Calculated properties

Formula  Case  Method  Remark  Bond length averaged over the stretching bonds [Å]
α-cristobalite SiO2(101) with a single-silanol density of 4.9 nm⁻²  band of the Si-O stretch of OH bonded to Ir and Si (one mode per cell) at the reacting site after the step O-H* + Ir(EtCp)(cod) → O-Ir(cod)* + EtCpH (cod = 1,5-cyclooctadiene), slab model with a cell area of 1.6 nm²  rev-vdW-DF2  the product may have lower forms  1.682